1. calcium magnesium silicide (space group Pnma, no. 62), Ca vacancy (V_Ca), in the growth that favours it most: r2SCAN with HSE06 band edges formation energy for E_F in the middle of the band gap 1.31 eV
2. CuGa2AsSe2 (space group I-4m2), Mg on Ga's site, in the growth that favours it most: r2SCAN with HSE06 band edges formation energy for E_F in the middle of the band gap 0.79 eV
3. HgZnTe2 (space group P-4m2, no. 115), Co dopant on a Zn site (Co_Zn), in the growth that favours it most: r2SCAN+rVV10 with HSE06 band edges formation energy for E_F in the middle of the band gap 0.32 eV
4. LiMg4Os2H13 (space group P6_3/mmc, no. 194), H vacancy (V_H), site 2b at 0 0 0.25, in equilibrium with the phases into which the crystal would decompose: r2SCAN with HSE06 band edges (remark: further charges may be stable) formation energy for E_F in the middle of the band gap -0.05 eV